gas-phase Ni(CO)3 + CH3CH2I → Ni(C2H5)I(CO)3 oxidative addition transition state, singlet-state reaction
functional: ωB97X-D3(BJ)
magnitude of the imaginary vibrational frequency: 385 1/cm
total Hirshfeld charge of the reactant 1 fragment: -0.04 e

Ru(EtCp)2 adsorbed on Al-terminated RuAl(100)
functional: r2SCAN+rVV10//rev-vdW-DF2
remark: the same calculation in rev-vdW-DF2 missed its lab check
adsorption energy (negative values indicate binding): -0.79 eV
reaction energy of formation from solid ruthenium, gaseous CH4 and gaseous H2: 15.06 eV

amorphous In-Ga-Zn oxide (In:Ga:Zn = 3:1:2), In atom (bonded to 6 O at 2.08 to 2.54 Å), defect-free, quenched sample 7
functional: DFT-r2SCAN
remark: such values missed their lab check, which had only other elements; a learned potential made the glass
¹¹⁵In quadrupole coupling C_Q (eQV_zz/h): -147 MHz
EFG tensor asymmetry: 0.68

fcc Au, substitutional iron impurity
functional: DFT-r2SCAN
remark: a doubtful electronic state; the same calculation in PBEsol missed its lab check
Ω_rel: -3.5 Å3
dE_f/dε for biaxial strain in the (111) plane, tension positive: 18 meV/%
formation energy change per unit tensile strain under [100] uniaxial stress: 2 meV/%

single Cu adatom at an A step (with a square microfacet) of fcc Co(111)
functional: RPBE
distance to the closest Co atom at the foot of the step: 2.47 angstrom
atoms-in-molecules (Bader) charge at the step foot: -0.04 e
absolute Hirshfeld spin moment at the foot of the step: 0.08 Bohr magnetons

Gd_Hf + V_O complex at the (010)-plane 180° domain wall in Pca2₁ orthorhombic HfO2, opposite sign of tetragonal distortion in the two domains, no polar-layer offset, local Pbca structure, defect of charge +1 at fractional coordinates (0, 0, 0) and (0.25, -0.25, -0.25) of the paraelectric parent, 3-coordinated oxygen site, wall area 53 Å² per defect, oxygen crosses the cation plane as the wall moves
functional: LDA on r2SCAN+rVV10 geometries
remark: not checked against measurements; the defect partly reverses its neighbours; the defect changes its form as the wall passes; a layer can be half reversed, so the wall's places are only nominal; the defect's form is only metastable; a lower path may be missing; uncorrected for its images' field, which can attract the wall
easier-direction activation barrier for a domain-wall step across the defect: 0.978 eV
harder-direction activation barrier for a domain-wall step across the defect: 1.271 eV
overall barrier to wall passage through the defect, lower-barrier direction: 1.304 eV
maximum cumulative energy rise as the domain wall passes the defect, harder direction: 1.541 eV

amorphous form of Ga2O3, O atom (bonded to 3 Ga; 2.24 Å from the defect) at an O vacancy (charge 0; the missing O was bonded to 3 Ga; nearest metals Ga at 1.1 Å, Ga at 1.7 Å, Ga at 2.6 Å, Ga at 3.1 Å and Ga at 3.5 Å)
functional: DFT-r2SCAN
remark: such values missed their lab check; a learned potential made the glass
electric quadrupole coupling constant C_Q of the O-17 nucleus: 6.41 MHz
EFG tensor asymmetry: 0.59

Zn-Si co-doped wurtzite AlN with 8.33% Zn and 8.33% Si on the cation sites, (0001)-oriented film at -2% biaxial strain, single Al40Zn4Si4N48 special quasirandom structure, monodomain
functional: r2SCAN+rVV10
electronic (clamped-ion) part of the piezoelectric coefficient e33: -0.57 C/m2
e33 − e33^(0), with e33^(0) the clamped-ion term: 1.64 C/m2
elastic constant C33 without internal-strain relaxation: 527 GPa

cubic ZnTe, hydrogen interstitial, in the most stable geometry along its diffusion pathway
functional: DFT-HSE06
remark: a rival form or path lies close; not checked against measurements
relaxation volume of the defect with charge +1, electron chemical potential at the VBM: 19.1 Å3
V_rel (q = +1, E_F = CBM): 36.6 Å3

amorphous form of InGaZnO4, O atom (bonded to 3 In and 1 Zn; 3.75 Å from the defect) at interstitial H (charge +1; as a hydroxyl; nearest metals In at 2.5 Å, Ga at 2.6 Å, Ga at 2.7 Å, Zn at 2.7 Å and In at 3.0 Å)
functional: LAK on r2SCAN geometries
remark: such values missed their lab check; a learned potential made the glass
electric quadrupole coupling constant C_Q of the O-17 nucleus: 1.89 MHz

gas-phase reaction HCl + Si(OH)3(Si(OH)3) → SiH(OH)3 + SiCl(OH)3, second reactant: a molecular model of an oxygen vacancy, which is an Si-Si bond; surface modeled: silica
functional: transition-state theory with Eckart tunneling on ωB97M-V//ωB97X-D3(BJ)
remark: not checked against measurements
log10 of the per-collision reaction probability at 100 °C in the high-pressure limit: -16.2
log10 of the per-collision reaction probability at 200 °C in the high-pressure limit: -13.7
log10 of the per-collision reaction probability at 300 °C in the high-pressure limit: -12.1
log10 of the per-collision reaction probability at 400 °C in the high-pressure limit: -11.0

SiHOC(CF3)(CHC(CF3)(O)) on the (0001) surface of ruthenium
functional: r2SCAN+rVV10//rev-vdW-DF2
remark: the same calculation in rev-vdW-DF2 missed its lab check
E_form relative to H2O, CH4, SiH4, HF and H2 gases: 6.28 eV

baddeleyite-type HfO2, substitutional titanium impurity at the hafnium site adjacent to an oxygen vacancy defect, charge +1, spin 1/2, on the O site with 3 Hf at a mean 2.08 Å, about C1 symmetry, nucleus: Hf with 6 O at 2.00 to 2.21 Å, 3.56 Å from the atom with the most spin
functional: PBEsol on HSE06 geometries
local spin population from Voronoi analysis: 0.046 electrons

a-SiO2 with CH3 bonded to surface Si at 4.1 groups/nm², surface Si atom (bonded to 4 O, and to O of the adsorbate; 3.3 Å below the adsorbate-free surface's top heavy atom) beside intact adsorbed Hf(OMe)4, surface concentration Γ = 0.69 nm⁻²
functional: PBEsol ΔSCF on r2SCAN+rVV10 geometries
remark: its lab check passed, but had no case like this; one small patch, and a learned potential made the glass
Si 2p3/2 BE (vs. E_vac of the adsorbate-free surface, one-point calibration to experiment): 108.08 eV
Si 2p3/2 relative binding energy (substrate line set to zero): 0.25 eV

adsorbate-free (111) surface of CoSi2 with Si/Co/Si as its top three atomic layers, Cl atom (in Cl3Ge; bonded to Ge, and to Si of the surface) of reacted GeCl4 (split into Cl3Ge (on Co and Si) and Cl (on Co and Si)), surface concentration Γ = 0.91 nm⁻²
functional: r2SCAN ΔSCF on r2SCAN+rVV10 geometries
remark: its lab check passed, but had no case like this; other products may be lower
binding energy E_b of the chlorine 2p3/2 level with respect to the Fermi energy after calibration to one experimental line: 198.50 eV

gas-phase dissociation ZnMe(NHMe) → Zn(NHMe) + CH3
functional: PBE0-D3(BJ)//ωB97X-D3(BJ)
remark: not checked against measurements
energy required to break the bond at T = 0 K: 3.14 eV

interstitial N in the Rh(111) subsurface, least tightly bound of 6 adsorbed N per cell (10.6 per nm²), incorporated at its most favorable site up to 2.15 Å into the slab, with the others kept on the surface
functional: BEEF-vdW on rescaled rev-vdW-DF2 geometries
remark: the same calculation in rev-vdW-DF2 missed its lab check on pure metals; reference state: metastable, as a structure with two adatoms bonded lies lower
relative energy vs. surface N: -0.10 eV

elementary step *NO → *N + *O on Ni(111)
functional: rev-vdW-DF2
remark: this method missed its lab check
activation barrier relative to the adsorbed reactant: 1.33 eV

zinc-blende SiC, platinum interstitial, in the most stable geometry along its diffusion pathway
functional: DFT-HSE06
remark: not checked against measurements
V_rel (q = 0): 20.9 Å3

SiMe3(NHSiMe3) adsorbed on amorphous Si3N4 with 4.3 NH2 and 4.3 NH per nm², adsorbed as the whole molecule, 0.86 per square nanometre
functional: r2SCAN+rVV10
remark: one small patch, and a learned potential made the glass; the surface is metastable, as it has a lower form
shortest adsorbate-surface N(ads)···H(surf) contact (non-bonded): 2.43 angstrom

gallium and fluorine co-doped monoclinic ZrO2 (P21/c) with cation-site and anion-site dopant fractions of 3.12% and 1.56% respectively, no applied stress, one SQS realization with cell contents Zr31GaO63F
functional: DFT-PBEsol
remark: not checked against measurements
shortest cell edge in the pseudocubic setting: 5.128 angstrom
b_pc (a_pc ≤ b_pc ≤ c_pc): 5.196 angstrom
maximum pseudocubic lattice parameter: 5.307 angstrom

BHF adsorbed on Ir(111)
functional: RPBE//rev-vdW-DF2
remark: the same calculation in rev-vdW-DF2 missed its lab check
formation energy relative to BH3(g), HF(g) and H2(g): -1.93 eV

rock-salt MgO, O vacancy, charge state q = 0
functional: DFT-r2SCAN
remark: a lower structure may have been missed; this charge state may not be the stable one
vacancy–Mg distance (6 nearest Mg atoms): 2.11 angstrom

gaseous ZnHCl⁻, doublet, anion of: chlorohydridozinc
functional: ωB97X-D3(BJ)
ω_harm (mode 1 of 3, numbered by increasing wavenumber): 263 1/cm
ω_harm (mode 2 of 3, numbered by increasing wavenumber): 444 1/cm
ω_harm (mode 3 of 3, numbered by increasing wavenumber): 1508 1/cm

the 180° domain wall on (100) in polar orthorhombic (Pca21) ZrO2, with the tetragonal pattern reversed and the polar layers in register, strained across the polar axis by 0% along a and +1.5% along b
functional: r2SCAN+rVV10
remark: not checked against measurements
computed VBM–CBM gap (of a single domain, on the supercell's k-mesh): 4.4 eV
computed VBM–CBM gap (with the walls, on the supercell's k-mesh): 4.1 eV
VBM shift relative to a single domain: 0.18 eV
CBO relative to a single domain: -0.09 eV

Ge (Fd-3m), ordered Si-for-Ge substitution (1 per 8 Ge sites), P-43m Ge7Si cell, zero net charge, [111] tensile loading, transverse and shear stresses relaxed
functional: RPBE
remark: not checked against measurements; earlier instabilities weren't tested
theoretical tensile strength, taken at the first true-stress peak: 11.7 GPa
engineering tensile strain at peak stress: 17.5 %
relative change in theoretical tensile strength σ_th vs. the pure host: 7.8 %

gaseous Rh(OMe)⁺, doublet, rearranged, cation of: methoxorhodium
functional: ωB97X-D3(BJ)
zero-point vibrational energy (ZPVE): 1.004 eV
harmonic frequency of the softest vibrational mode: 122 1/cm
ω_max (harmonic): 3185 1/cm

interstitial O in amorphous Ga-Zn-O with an Ga/Zn atomic ratio of 5/1, at a site where it rests at charge 0 as a peroxide ion, with O bonded to Ga at 1.90 Å, and O bonded to Ga at 1.92 Å, Ga at 2.01 Å
functional: HISS
remark: a learned potential made the glass; not checked against measurements, and a related check on crystals missed; one site in one model
(0/2−) defect level below the bottom of the conduction band: 2.02 eV
(0/2−) defect level above the top of the valence band: 2.28 eV

two-atom system of uncharged Cs and Lu in free space, lowest electronic state found, relative to the separated-atom limit
functional: scalar-relativistic r2SCAN
remark: not checked against measurements
two-body interaction energy at 0.4 Å separation: 8376.2 eV
two-body interaction energy at 0.45 Å separation: 5761.3 eV
two-body interaction energy at 0.5 Å separation: 4096.6 eV
two-body interaction energy at 0.6 Å separation: 2227.1 eV
two-body interaction energy at 0.7 Å separation: 1266.9 eV
two-body interaction energy at 0.8 Å separation: 749.5 eV

C2/m β-Ga2O3 with 1.67% Si substitution on the Ga sublattice (6.3×10²⁰ dopants/cm³), periodic array of neutral dopants, site beside 4 O, at the undoped r2SCAN lattice
functional: DFT-r2SCAN
remark: not checked against measurements
difference in Fermi level depth in the conduction band (with SOC minus without, undoped host, rigid bands, equal electron count): 0.000 eV

gaseous SiF3(acac), name: (acetylacetonato)trifluorosilane
functional: B2GP-PLYP-D3(BJ)//ωB97X-D3(BJ)
remark: not checked against measurements
ionization energy without geometry relaxation: 10.10 eV
adiabatic IE with rearrangement upon ionization: 9.44 eV
VEA: 0.65 eV
EA (adiabatic): 1.11 eV
vertical detachment energy (VDE) of the anion: 1.51 eV

reaction cyclo[CH(SiI3)CHCHCHCH]* → cyclo[CH(SiI2)CHCHCHCH]* + I* on IrSi(011)
functional: non-spin-polarized r2SCAN+rVV10//rev-vdW-DF2
remark: the same calculation in rev-vdW-DF2 missed its lab check; these minima needn't be the lowest
forward reaction barrier relative to the local minimum directly before the TS: 0.840 eV
reverse barrier from the local minimum just after the transition state: 0.223 eV